Task: estimate the r2SCAN result for ZrAuCuSn [F-43m].
Answer: near-Fermi-level density of states (DOS, window half-width ≈ 0.2 eV) 0.409 states/eV per atom

Task: estimate the HSE06 result for Cs3ZnF6 [P-1] (remark: doubtful: this method may have relaxed the cell to another structure than the given one).
Answer: lowest q = 0 optical phonon frequency ν_opt (minus sign if imaginary) 23.17 cm⁻¹

Task: estimate the r2SCAN result for ordered Sn0.3Si0.7 [No. 119].
Answer: volume per atom 24 Å³ per atom

Task: estimate the PBEsol result for HfNbO4 [No. 119] (under 4 GPa).
Answer: bulk resistivity × MFP, c direction 64.98 10⁻¹⁶ Ω m²

Task: estimate the HSE06 result for KMg4P3 [P4/mmm].
Answer: calculated VBM–CBM gap 1.8 eV

Q: What does PBEsol give for Ga7N2P2As3 [No. 160] (+0.75% equibiaxial strain in (0001)) (remark: without LO-TO splitting)?
A: The highest-frequency Γ mode without LO–TO splitting is 576 cm⁻¹.

Task: estimate the HSE06 result for HfPbO4 [No. 47].
Answer: calculated lowest direct band-gap energy E_dir 1.718 eV

Q: What does HSE06 give for NaMoTl2F6 [No. 225]?
A: The lowest q = 0 optical phonon frequency ν_opt (minus sign if imaginary) is 23.06 cm⁻¹.